Computed values

With r²SCAN+D4, we obtain for Bi4SI2 [C2/m] a density of 7.25 g/cm³ and an energy above competing phases of 83 meV/atom.